{"compound": "reaction Mo((CH3)3CNH)(NH)* + H* → Mo(NH)* + (CH3)3CNH2* on Mo/N-terminated β-Mo2N(001)", "method": "harmonic transition-state theory on r²SCAN+rVV10//rev-vdW-DF2", "remark": "the same calculation in rev-vdW-DF2 missed its lab check on barriers; only an estimate, as no saddle converged", "log10 of the forward rate constant in s⁻¹ (200 °C, per site at unit coverages)": -12.2, "log10 of the forward rate constant in s⁻¹ (300 °C, per site at unit coverages)": -7.7, "log10 of the forward rate constant in s⁻¹ (400 °C, per site at unit coverages)": -4.6}
{"compound": "F-transfer step from adsorbed PF2 to the Ir(111) surface, PF2* → PF* + F*", "method": "harmonic transition-state theory on r²SCAN+rVV10//rev-vdW-DF2", "remark": "the same calculation in rev-vdW-DF2 missed its lab check on barriers", "log10 of the forward rate constant in s⁻¹ (200 °C)": 2.0, "log10 of the forward rate constant in s⁻¹ (300 °C)": 3.9, "log10 of the forward rate constant in s⁻¹ (400 °C)": 5.2, "log10 of the backward rate constant in s⁻¹ (300 °C, per site at unit coverages)": 8.2}
{"compound": "CCHCHCHC* + O* → CCHCCHC* + OH* on Co(0001)", "method": "harmonic transition-state theory on optB88-vdW//rev-vdW-DF2", "remark": "the same calculation in rev-vdW-DF2 missed its lab check on barriers", "log10 of the forward rate constant in s⁻¹ (200 °C, per site at unit coverages)": -6.7, "log10 of the forward rate constant in s⁻¹ (300 °C, per site at unit coverages)": -3.3, "log10 of the forward rate constant in s⁻¹ (400 °C, per site at unit coverages)": -0.9, "log10 of the backward rate constant in s⁻¹ (300 °C, per site at unit coverages)": 4.9}
{"compound": "decomposition of adsorbed CCCHCHCC to adsorbed CCHCHCC and adsorbed atomic carbon on the Mo(111) surface", "method": "harmonic transition-state theory on optB88-vdW//rev-vdW-DF2", "remark": "the same calculation in rev-vdW-DF2 missed its lab check on barriers", "log10 of the forward rate constant in s⁻¹ (200 °C)": 1.6, "log10 of the forward rate constant in s⁻¹ (300 °C)": 3.6, "log10 of the forward rate constant in s⁻¹ (400 °C)": 5.0, "log10 of the backward rate constant in s⁻¹ (300 °C, per site at unit coverages)": 8.7}
{"compound": "reaction Ru(acac)(CO)* → Ru(acac)* + CO* on Al-terminated RuAl(100)", "system": "acac: acetylacetonate", "method": "harmonic transition-state theory on r²SCAN+rVV10//rev-vdW-DF2", "remark": "the same calculation in rev-vdW-DF2 missed its lab check on barriers; the saddle has no imaginary mode on a rigid slab; the barrier may be too low, as DFT didn't follow the whole path", "log10 of the forward rate constant in s⁻¹ (200 °C)": -14.1, "log10 of the forward rate constant in s⁻¹ (300 °C)": -9.5, "log10 of the forward rate constant in s⁻¹ (400 °C)": -6.3, "log10 of the backward rate constant in s⁻¹ (300 °C, per site at unit coverages)": 3.8}
{"compound": "the reaction Ti(NH3)I3* → Ti(NH3)I2* + I* on N/Ti-terminated TiN(100)", "method": "harmonic transition-state theory on RPBE//rev-vdW-DF2", "log10 of the forward rate constant in s⁻¹ (200 °C)": 8.8, "log10 of the forward rate constant in s⁻¹ (300 °C)": 9.6, "log10 of the forward rate constant in s⁻¹ (400 °C)": 10.2, "log10 of the backward rate constant in s⁻¹ (300 °C, per site at unit coverages)": 10.3}
{"compound": "the reaction acac* + NH3* → Hacac* + NH2* on Pt(111)", "system": "Hacac: acetylacetone (enol), acac: acetylacetonate", "method": "harmonic transition-state theory on optB88-vdW//rev-vdW-DF2", "remark": "the same calculation in rev-vdW-DF2 missed its lab check on barriers; the barrier may be too low, as DFT didn't follow the whole path", "log10 of the forward rate constant in s⁻¹ (200 °C, per site at unit coverages)": 2.9, "log10 of the forward rate constant in s⁻¹ (300 °C, per site at unit coverages)": 4.5, "log10 of the forward rate constant in s⁻¹ (400 °C, per site at unit coverages)": 5.7, "log10 of the backward rate constant in s⁻¹ (300 °C, per site at unit coverages)": 8.7}
{"compound": "surface reaction NH3(ads) → NH2(ads) + H(ads) on Cp-covered Ru(0001) (1.9 Cp nm⁻²)", "system": "surface cell area 1.59 nm²", "method": "harmonic transition-state theory on RPBE//rev-vdW-DF2", "log10 of the forward rate constant in s⁻¹ (200 °C)": 3.2, "log10 of the forward rate constant in s⁻¹ (300 °C)": 4.9, "log10 of the forward rate constant in s⁻¹ (400 °C)": 6.2, "log10 of the backward rate constant in s⁻¹ (300 °C, per site at unit coverages)": 2.6}
{"compound": "H-transfer step from adsorbed CH3C(O)NCH2 to the Rh(111) surface, CH3C(O)NCH2* → CH3C(O)NCH* + H*", "method": "harmonic transition-state theory on rev-vdW-DF2", "remark": "this method missed its lab check on barriers", "log10 of the forward rate constant in s⁻¹ (200 °C)": 6.9, "log10 of the forward rate constant in s⁻¹ (300 °C)": 8.0, "log10 of the forward rate constant in s⁻¹ (400 °C)": 8.8, "log10 of the backward rate constant in s⁻¹ (300 °C, per site at unit coverages)": 7.5, "log10 of the reaction probability per collision from the gas (300 °C)": 0.0}
{"compound": "the reaction Co(CO)2(NO)* → Co(CO)2* + NO* on Al/Co-terminated CoAl(110)", "method": "harmonic transition-state theory on r²SCAN+rVV10//rev-vdW-DF2", "remark": "the same calculation in rev-vdW-DF2 missed its lab check on barriers; the energy of spin polarization is rev-vdW-DF2's; the slab's lower magnetic state isn't used", "log10 of the forward rate constant in s⁻¹ (200 °C)": 3.8, "log10 of the forward rate constant in s⁻¹ (300 °C)": 5.3, "log10 of the forward rate constant in s⁻¹ (400 °C)": 6.3, "log10 of the backward rate constant in s⁻¹ (300 °C, per site at unit coverages)": 4.6}
{"compound": "the reaction SiCl2CH3* → SiClCH3* + Cl* on Si-terminated hexagonal MoSi2(10-11)", "method": "harmonic transition-state theory on RPBE//rev-vdW-DF2", "log10 of the forward rate constant in s⁻¹ (200 °C)": 6.9, "log10 of the forward rate constant in s⁻¹ (300 °C)": 7.8, "log10 of the forward rate constant in s⁻¹ (400 °C)": 8.4, "log10 of the backward rate constant in s⁻¹ (300 °C, per site at unit coverages)": 5.4}
{"compound": "reaction CH3NH2* → CH2NH2* + H* on Si-terminated ZrSi2(021) (axes c < a < b)", "method": "harmonic transition-state theory on optB88-vdW//rev-vdW-DF2", "remark": "the same calculation in rev-vdW-DF2 missed its lab check on barriers", "log10 of the forward rate constant in s⁻¹ (200 °C)": 0.4, "log10 of the forward rate constant in s⁻¹ (300 °C)": 2.4, "log10 of the forward rate constant in s⁻¹ (400 °C)": 3.8, "log10 of the backward rate constant in s⁻¹ (300 °C, per site at unit coverages)": -3.3, "log10 of the reaction probability per collision from the gas (300 °C)": -5.5}
{"compound": "H2O* dissociation into OH* and H* on the Si-terminated C49-TiSi2(021) surface (a < c < b)", "method": "harmonic transition-state theory on RPBE//rev-vdW-DF2", "remark": "the surface itself rearranges", "log10 of the forward rate constant in s⁻¹ (200 °C)": 9.0, "log10 of the forward rate constant in s⁻¹ (300 °C)": 9.5, "log10 of the forward rate constant in s⁻¹ (400 °C)": 9.8, "log10 of the backward rate constant in s⁻¹ (300 °C, per site at unit coverages)": -0.6, "log10 of the reaction probability per collision from the gas (300 °C)": -6.2}
{"compound": "*CH3CCHCCH3 → *CH3CCHCCH2 + *H on the Al/Sc-terminated Al3Sc(111) facet", "method": "harmonic transition-state theory on RPBE//rev-vdW-DF2", "log10 of the forward rate constant in s⁻¹ (200 °C)": 3.2, "log10 of the forward rate constant in s⁻¹ (300 °C)": 4.9, "log10 of the forward rate constant in s⁻¹ (400 °C)": 6.1, "log10 of the backward rate constant in s⁻¹ (300 °C, per site at unit coverages)": 8.6}
{"compound": "N-transfer step from adsorbed CH3N to the Ni(111) surface, CH3N* → CH3* + N*", "method": "harmonic transition-state theory on rev-vdW-DF2", "remark": "this method missed its lab check on barriers", "log10 of the forward rate constant in s⁻¹ (200 °C)": -3.7, "log10 of the forward rate constant in s⁻¹ (300 °C)": -0.8, "log10 of the forward rate constant in s⁻¹ (400 °C)": 1.3, "log10 of the backward rate constant in s⁻¹ (300 °C, per site at unit coverages)": 2.2}
{"compound": "reaction Mo(CH3C(CH2)(CH3)N)((CH3)3CN)* → Mo((CH3)3CN)* + CH3C(CH2)(CH3)N* on Si-terminated Mo3Si(110)", "method": "harmonic transition-state theory on RPBE//rev-vdW-DF2", "log10 of the forward rate constant in s⁻¹ (200 °C)": 3.5, "log10 of the forward rate constant in s⁻¹ (300 °C)": 5.3, "log10 of the forward rate constant in s⁻¹ (400 °C)": 6.5, "log10 of the backward rate constant in s⁻¹ (300 °C, per site at unit coverages)": 7.7}
{"compound": "the reaction AlI2* + CuCl* → AlClI2* + Cu* on Al-terminated θ-CuAl2(001)", "method": "harmonic transition-state theory on r²SCAN+rVV10//rev-vdW-DF2", "remark": "the same calculation in rev-vdW-DF2 missed its lab check on barriers", "log10 of the forward rate constant in s⁻¹ (200 °C, per site at unit coverages)": 9.8, "log10 of the forward rate constant in s⁻¹ (300 °C, per site at unit coverages)": 10.3, "log10 of the forward rate constant in s⁻¹ (400 °C, per site at unit coverages)": 10.7}
{"compound": "the reaction SiH2I* → SiH2* + I* on Si-terminated NbSi2(10-12)", "method": "harmonic transition-state theory on rev-vdW-DF2", "remark": "this method missed its lab check on barriers; a bond is so stretched that an adsorbate may be little more than its pieces; the saddle has no imaginary mode on a rigid slab", "log10 of the forward rate constant in s⁻¹ (200 °C)": 12.2, "log10 of the forward rate constant in s⁻¹ (300 °C)": 12.2, "log10 of the forward rate constant in s⁻¹ (400 °C)": 12.2}
{"compound": "reaction SiI2N(C(CH3)(NCH3))(CH3)* → SiIN(C(CH3)(NCH3))(CH3)* + I* on Sc/Si-terminated ScSi(010) (axes c < a < b)", "method": "harmonic transition-state theory on RPBE//rev-vdW-DF2", "remark": "the program warned about an electronic state; the saddle is mainly another motion than the bond's breaking", "log10 of the forward rate constant in s⁻¹ (200 °C)": 11.9, "log10 of the forward rate constant in s⁻¹ (300 °C)": 12.1, "log10 of the forward rate constant in s⁻¹ (400 °C)": 12.1, "log10 of the backward rate constant in s⁻¹ (300 °C, per site at unit coverages)": -6.1}
{"compound": "the reaction SiH3CH3* → CH3* + SiH3* on Si-terminated tetragonal WSi2(112)", "method": "harmonic transition-state theory on rev-vdW-DF2", "remark": "this method missed its lab check on barriers", "log10 of the forward rate constant in s⁻¹ (200 °C)": -1.5, "log10 of the forward rate constant in s⁻¹ (300 °C)": 0.7, "log10 of the forward rate constant in s⁻¹ (400 °C)": 2.2, "log10 of the backward rate constant in s⁻¹ (300 °C, per site at unit coverages)": -9.1, "log10 of the reaction probability per collision from the gas (300 °C)": -11.5}
{"compound": "the reaction CHOH* → CH* + OH* on Al/Ir-terminated IrAl(110)", "method": "harmonic transition-state theory on optB88-vdW//rev-vdW-DF2", "remark": "the same calculation in rev-vdW-DF2 missed its lab check on barriers", "log10 of the forward rate constant in s⁻¹ (200 °C)": 9.0, "log10 of the forward rate constant in s⁻¹ (300 °C)": 9.7, "log10 of the forward rate constant in s⁻¹ (400 °C)": 10.2, "log10 of the backward rate constant in s⁻¹ (300 °C, per site at unit coverages)": 7.0}
{"compound": "reaction of adsorbed H2 with adsorbed Cl to give adsorbed HCl and adsorbed H on the (110) surface of RhAl terminated by both Al and Rh", "method": "harmonic transition-state theory on rev-vdW-DF2", "remark": "this method missed its lab check on barriers", "log10 of the forward rate constant in s⁻¹ (200 °C, per site at unit coverages)": -0.2, "log10 of the forward rate constant in s⁻¹ (300 °C, per site at unit coverages)": 2.1, "log10 of the forward rate constant in s⁻¹ (400 °C, per site at unit coverages)": 3.8, "log10 of the backward rate constant in s⁻¹ (300 °C, per site at unit coverages)": 9.7}
{"compound": "surface reaction CH2CHCH2(ads) → CH2CHCH(ads) + H(ads) on Co/Si-terminated CoSi(100) with 13.7 Si adatoms per nm²", "system": "surface cell area 1.17 nm²", "method": "harmonic transition-state theory on optB88-vdW//rev-vdW-DF2", "remark": "the same calculation in rev-vdW-DF2 missed its lab check on clean surfaces' barriers; the surface itself rearranges; the layer rearranges into a higher form than its reference, and a lower one may exist; the barrier may be far too high, as the path may not begin at the reactant's lowest pose", "log10 of the forward rate constant in s⁻¹ (200 °C)": -4.5, "log10 of the forward rate constant in s⁻¹ (300 °C)": -1.2, "log10 of the forward rate constant in s⁻¹ (400 °C)": 1.1}
{"compound": "reaction TaCp(CO)3* → Ta(CO)3* + (Cp)* on Al-terminated Al3Ta(110)", "method": "harmonic transition-state theory on rev-vdW-DF2", "remark": "this method missed its lab check on barriers; the path may rise further; only an estimate, as no saddle converged", "log10 of the forward rate constant in s⁻¹ (200 °C)": -3.0, "log10 of the forward rate constant in s⁻¹ (300 °C)": -0.1, "log10 of the forward rate constant in s⁻¹ (400 °C)": 1.9, "log10 of the backward rate constant in s⁻¹ (300 °C, per site at unit coverages)": -0.5}